Computed values

compound; system; method; remark; result
W (110), bare; "reaction [C3H2N2]H* + HfCl4 → [C3H2N2]HfCl3* + HCl at a full inhibitor layer of imidazole (bound by imidazole → C3H3N2* + ½ H2; 6.1 per nm²), 1.48 nm² slab cell, gas phase at 10 Pa"; transition-state theory on rev-vdW-DF2//r2SCAN+rVV10; "not checked against measurements; with estimated vibrations"; "log10 of the site-normalised net rate (s⁻¹) at 150 °C, parallel reactions not considered -15.9; log10 of the site-normalised net rate (s⁻¹) at 250 °C, parallel reactions not considered -13.1; log10 of the site-normalised net rate (s⁻¹) at 350 °C, parallel reactions not considered -11.2"
a-SiO₂ slab with 4.1 surface OH per nm²; "reaction O-H* + Ta(NtBu)(NMe2)3 → O-Ta(NtBu)(NMe2)2* + HNMe2 (Ta(NtBu)(NMe2)3 = (tert-butylimido)tris(dimethylamido)tantalum) at a full inhibitor layer of (dimethylamino)trimethylsilane (bound by SiMe3(NMe2) + H* → SiC3H9* + C2H7N; 2.8 per nm²), less one molecule per cell,, 1.45 nm² slab cell, gas phase at 10 Pa"; transition-state theory on rev-vdW-DF2//r2SCAN+rVV10; "not checked against measurements; includes a rearrangement of the surface; one patch of a glass that a learned potential made; the slab has a lower form; with estimated vibrations"; "log10(k_−1/s⁻¹) for the reverse step at 250 °C 8.0; log10 of the reactive uptake coefficient at 250 °C -2.2"
bare Ru(0001); "reaction Ru(tmm)(CO)3 → C7H5O3Ru* + H* (by C-H scission; Ru(tmm)(CO)3 = tricarbonyl(trimethylenemethane)ruthenium) at a full inhibitor layer of 1-octanethiol (bound by OctSH → C8H17S* + ½ H2; 5.7 per nm²), less one molecule per cell,, 1.57 nm² cell"; r2SCAN+rVV10; "the inhibitors move aside, over an unknown barrier; the reference layer relaxed to a lower form"; "r‡(C–H) for the reacting atoms 1.61 Å; r‡(H–Ru) for the reacting atoms 1.65 Å; r‡(C–Ru) for the reacting atoms 2.05 Å"
clean TiN (100) facet; "reaction Ru(tmm)(CO)3 → Ru(tmm)(CO)2* + CO* (Ru(tmm)(CO)3 = tricarbonyl(trimethylenemethane)ruthenium) at a full inhibitor layer of (dimethylamino)dimethyl(octyl)silane (bound by SiMe2(nOct)(NMe2) → SiC12H28N* + ½ H2; 1.1 per nm²), 1.78 nm² slab cell, gas phase at 10 Pa"; transition-state theory on r2SCAN+rVV10; "not checked against measurements; from a constrained structure, not a true saddle; other bonds change too; the top may be a constrained point on the way into the layer; with estimated vibrations"; "k_B T² d ln k/dT for the reaction from the adsorbed state at 250 °C 0.87 eV; log10 of the forward prefactor in s⁻¹ at 250 °C, with the adsorbed state as the initial state 11.3; log10(k/s⁻¹) from the adsorbed state at 250 °C 2.9; log10(k_−1/s⁻¹) for the reverse step at 250 °C 1.4; log10 of the one-way (forward) rate per site in s⁻¹ at 250 °C, with no reverse reaction -6.0"
amorphous HfO2 with 6.7 F per nm²; "MoO2Cl2 adsorbed on a full inhibitor layer of butanethiol (bound by BuSH + F* → C4H9S* + HF; 4.2 per nm²), less one molecule per cell,, 1.19 nm² cell"; r2SCAN+rVV10; "one patch of a glass that a learned potential made; the slab has a lower form"; "d_min(O_molecule–Hf_surface) 2.49 Å; d_min(Mo_molecule–F_surface) 2.17 Å; precursor Mo height above the top non-hydrogen atom of the undisturbed layer -2.7 Å; total Bader charge of the adsorbed molecule -0.08 e"
Mo (110), bare; "reaction Si(OH)(OtBu)3 → Si(OH)(OtBu)2* + OtBu* (Si(OH)(OtBu)3 = tris(tert-butoxy)(hydroxy)silane) at a full inhibitor layer of butanethiol (bound by BuSH → C4H9S* + ½ H2; 5.9 per nm²), 1.54 nm² slab cell, gas phase at 10 Pa"; transition-state theory on rev-vdW-DF2//r2SCAN+rVV10; "not checked against measurements; a structure isn't fully relaxed; a surface atom is drawn up, over an unknown barrier; from a constrained structure, not a true saddle; with estimated vibrations"; log10(k/s⁻¹) from the adsorbed state at 250 °C -87.0
amorphous Al₂O₃ with 7.2 × 10¹⁴ F atoms/cm²; "reaction HfCl4 → HfCl3* + Cl* at a full inhibitor layer of (dimethylamino)trimethylsilane (bound by SiMe3(NMe2) → SiMe3(NMe2)*; 0.9 per nm²), 1.11 nm² of surface per supercell"; HSE06-D3(BJ)//r2SCAN+rVV10; "not checked against measurements; from a constrained structure, not a true saddle; one patch of a glass that a learned potential made; the slab has a lower form"; "apparent activation energy relative to the separated reactants -0.86 eV; activation energy E_a referenced to the adsorbed state 0.64 eV; ΔE‡ shift of the TS level by the inhibitor (inhibited − uninhibited, best site on each) 0.58 eV"
bare Cu(111); "reaction C4H9S* + H2O → Et2S + OH* at a full inhibitor layer of diethyl sulfide (bound by Et2S → C4H9S* + ½ H2; 2.7 per nm²), 1.48 nm² cell, gas at 10 Pa"; transition-state theory on rev-vdW-DF2//r2SCAN+rVV10; r2SCAN+rVV10 missed its lab check on layers' densities and losses; "k_B T² d ln k/dT for the reaction from the adsorbed state at 250 °C 0.54 eV; log10(k/s⁻¹) from the adsorbed state at 250 °C 6.5; log10(k_−1/s⁻¹) for the reverse step at 250 °C 3.7; E_a,des of the gaseous product at 250 °C (Arrhenius) 0.74 eV; base-10 logarithm of the product desorption rate constant in s⁻¹ at 250 °C 10.5; log10 of the reactive uptake coefficient at 250 °C -6.1"
bare cubic-phase TaN(100) with a distortion; tris(acetylacetonato)ruthenium adsorbed, 1.54 nm² of surface per supercell; transition-state theory on r2SCAN+rVV10; "not checked against measurements; a structure isn't fully relaxed; crowded by its periodic images; the adsorbed molecule has a nearly broken bond; the ideal slab's distortion is peculiar to this cell"; "activation energy of non-dissociative desorption at 250 °C (Arrhenius) 7.08 eV; log10(A_des / s⁻¹) for molecular desorption at 250 °C 25.2; decadic logarithm of the molecular desorption rate constant in s⁻¹ at 150 °C -59.2; decadic logarithm of the molecular desorption rate constant in s⁻¹ at 250 °C -43.0; decadic logarithm of the molecular desorption rate constant in s⁻¹ at 350 °C -32.1; decadic logarithm of the molecular desorption rate constant in s⁻¹ at 450 °C -24.2"
a-InGaZnO₄ slab with 6.9 surface OH per nm²; "reaction Ru(tmm)(CO)3 → Ru(tmm)(CO)2* + CO (Ru(tmm)(CO)3 = tricarbonyl(trimethylenemethane)ruthenium) at a full inhibitor layer of aniline (bound by aniline + OH* → C6H6N* + H2O; 4.3 per nm²), 1.16 nm² of surface per supercell"; rev-vdW-DF2//r2SCAN+rVV10; "not checked against measurements; from a constrained structure, not a true saddle; one patch of a glass that a learned potential made; the slab has a lower form"; "apparent activation energy relative to the separated reactants 4.11 eV; activation energy E_a referenced to the adsorbed state 4.56 eV; ΔE‡ shift of the TS level by the inhibitor (inhibited − uninhibited, best site on each) 3.19 eV"
hydroxylated monoclinic ZrO2(-111), with 4.5 bridging OH per nm², carrying the product of Mo(PhEt)2 → Mo(PhEt)* + PhEt; reaction Mo(PhEt)* + H2 → MoH(PhEt·H)*, 1.33 nm² of surface per supercell; ωB97M-V//r2SCAN+rVV10; "not checked against measurements; a lower path may exist; the precursor's own reaction is doubtful"; apparent activation energy relative to the separated reactants 0.23 eV
OH-terminated a-WO₃ (4.1 OH/nm²) as a model for tungsten native oxide; "HfCl4 adsorbed on a full inhibitor layer of 3-hexyne (bound by hexyne + H* → C6H11*; 2.7 per nm²), less one molecule per cell,, 1.46 nm² slab cell, gas phase at 10 Pa"; transition-state theory on r2SCAN+rVV10; "not checked against measurements; one patch of a glass that a learned potential made; the adsorbed precursor has a lower state, perhaps behind a barrier; with estimated vibrations"; log10 of the equilibrium fractional coverage by the intact molecule at 250 °C, ignoring reactions -3.3
amorphous Si₃N₄ with surface densities of 4.3 NH₂ and 4.3 NH per nm²; reaction N-H* + Ni(dmap)2 → N-Ni(dmap)* + Hdmap (Ni(dmap)2 = bis(1-dimethylamino-2-propoxo)nickel), 2.33 nm² of surface per supercell; optB88-vdW//r2SCAN+rVV10; "not checked against measurements; a structure isn't fully relaxed; its edge-sharing tetrahedra may be unusually reactive; one patch of a glass that a learned potential made; the slab has a lower form"; "adsorbed-product state energy with respect to the isolated reactants -0.27 eV; energy required to desorb the gaseous product 0.98 eV"
amorphous Ta₂O₅ at 4.7 OH per nm² with surface O-MoOCl₃* formed via O-H* + MoOCl₄ → O-MoOCl₃* + HCl; reaction MoOCl3* + H2 → MoHOCl2* + HCl, 1.27 nm² slab cell, gas phase at 10 Pa; transition-state theory on optB88-vdW//r2SCAN+rVV10; "not checked against measurements; a lower path may exist; one patch of a glass that a learned potential made; the precursor's own reaction is doubtful; the slab has a lower form"; "log10 of the site-normalised net rate (s⁻¹) at 150 °C, parallel reactions not considered -9.9; log10 of the site-normalised net rate (s⁻¹) at 250 °C, parallel reactions not considered -7.5; log10 of the site-normalised net rate (s⁻¹) at 350 °C, parallel reactions not considered -5.9; log10 of the site-normalised net rate (s⁻¹) at 450 °C, parallel reactions not considered -4.8"
amorphous MoO3 with 4.1 OH per nm² (a model of molybdenum's native oxide); "H2O adsorbed on a full inhibitor layer of butylphosphonic acid (bound by BuPO3H2 + OH* → PC4H10O3* + H2O; 3.4 per nm²), 1.46 nm² cell, gas at 10 Pa"; transition-state theory on rev-vdW-DF2//r2SCAN+rVV10; "r2SCAN+rVV10 missed its lab check on layers' densities and losses; one patch of a glass that a learned potential made"; log10 of the equilibrium fractional coverage by the intact molecule at 250 °C, ignoring reactions -7.7
H/Ge(100)-(2×1) at one H per dimer atom; reaction MoO2Cl2 → MoO2Cl* + Cl*, 1.28 nm² slab cell, gas phase at 10 Pa; transition-state theory on optB88-vdW//r2SCAN+rVV10; "r2SCAN+rVV10 missed its lab check on sticking probabilities; a lower path may exist; with estimated vibrations"; log10(k/s⁻¹) from the adsorbed state at 250 °C -2.6
disordered RuO2 layer on Ru(0001), with 3.8 OH per nm² (a model of ruthenium's native oxide); "reaction [C4H11O3P]* + Ru(tmm)(CO)3 → [C4H11O3P]Ru(tmm)(CO)2* + CO (Ru(tmm)(CO)3 = tricarbonyl(trimethylenemethane)ruthenium) at a full inhibitor layer of butylphosphonic acid (bound by BuPO3H2 + OH* → PC4H10O3* + H2O; 3.8 per nm²), 1.57 nm² cell"; optB88-vdW//r2SCAN+rVV10; "not checked against measurements; its electronic state is in doubt; one patch of a glass that a learned potential made"; "apparent activation energy relative to the separated reactants 0.96 eV; activation energy E_a referenced to the adsorbed state 1.83 eV; adsorbed-product state energy with respect to the isolated reactants 0.35 eV; reaction energy including product desorption, relative to the separated reactants 0.77 eV"